Task: estimate the r²SCAN result for Mg-doped polar orthorhombic HfO<sub>2</sub> (Pca2₁) with Mg on 3.12% of cation sites and charge-compensating vacancies on 1.56% of O sites (Hf<sub>31</sub>MgO<sub>63</sub> SQS (one configuration), (111) film, in-plane strain +1% biaxial, single domain, long axis labelled 1, polarization axis labelled 3 with its sense taken from the fluorite parent) (remark: not checked against measurements).
Answer: 33 component of the piezoelectric stress tensor e -1.18 C m⁻², 31 component of the piezoelectric stress tensor e -2.19 C m⁻², 32 component of the piezoelectric stress tensor e -1.52 C m⁻², 15 component of the piezoelectric stress tensor e -0.38 C m⁻² and 24 component of the piezoelectric stress tensor e 0.56 C m⁻²

Task: estimate the scalar-relativistic r2SCAN result for an isolated neutral S–Cr atom pair (lowest-lying state found, central collision (b = 0), energy in the centre-of-mass frame) (remark: not checked against measurements).
Answer: internuclear separation at closest approach for E = 1000 eV 0.4631 Å and internuclear separation at closest approach for E = 3000 eV 0.305 Å